Computed values

As substituting for Bi (9-fold site) in Ca5Bi3O (Fmmm) (1 in 12) was studied in HSE06, where its average DOS within approximately ±0.4 eV of the Fermi level equals 0.168 states/eV per atom.
ZrInSn (Cmcm) was studied in r2SCAN, where its average DOS within approximately ±0.4 eV of the Fermi level equals 0.459 states/eV per atom.
A substitutional In impurity at the Ga site (In_Ga) (next to 6 Ga, 1 Rh, 4 Ru and 3 Sc) in ScRu₂RhGa₄ (R3̄m) (on 1 of 16 sublattice sites) was studied in r2SCAN, where its average DOS within approximately ±0.4 eV of the Fermi level equals 0.355 states/eV per atom.
Within SOGGA, VFePt₂ (P4/mmm) (remark: doubtful) is found to have an average DOS within approximately ±0.4 eV of the Fermi level of 0.853 states/eV per atom, a spin polarization around the Fermi energy of -76.12 % and a maximum atom-resolved spin moment of 2.540 Bohr magnetons.
MnFeAs (F4̄3m) was studied in optB86b-vdW (remark: doubtful), where its average DOS within approximately ±0.4 eV of the Fermi level equals 0.771 states/eV per atom, its spin polarization around the Fermi energy equals 91.21 % and its maximum atom-resolved spin moment equals 2.715 Bohr magnetons. Experimentally, MnFeAs (Cu2Sb type, P4/nmm) has an ordered moment of 3.6 μB (for Mn, M(II) site, mainly Mn).
PdAsS (P2₁3) was studied in LDA, where its average DOS within approximately ±0.4 eV of the Fermi level equals 0.444 states/eV per atom.
A substitutional Mo impurity at the Pd site (Mo_Pd) in B2 PdAl (on 1 of 16 sublattice sites) was studied in TM, where its average DOS within approximately ±0.4 eV of the Fermi level equals 0.367 states/eV per atom.
Within HSE06, a substitutional Mo impurity at the W site (Mo_W) in WMn₂Si (Fm3̄m) (on 1 of 8 sublattice sites) is found to have an average DOS within approximately ±0.4 eV of the Fermi level of 0.230 states/eV per atom.